Computed values

Sc6SbSe5 in C2/m, monoclinic by r2SCAN, from the Fermi surface => ⟨ħω_p⟩ 3.95 eV
spinel CuCo2S4 by r2SCAN, from the Fermi surface => ⟨ħω_p⟩ 2.52 eV